Q: What does PBEsol+Gutzwiller give for monoclinic Mo₂Tb₂C₃ (C2/m, no. 12) (remark: 4f moments left out)?
A: The mass enhancement by the Gutzwiller approximation is 1.02, the electronic heat capacity coefficient γ by the Gutzwiller approximation, per formula unit is 3.8 mJ/(mol K²) and the root-mean-square local moment along one axis by the Gutzwiller approximation, on the most magnetic site is 1.70 μB.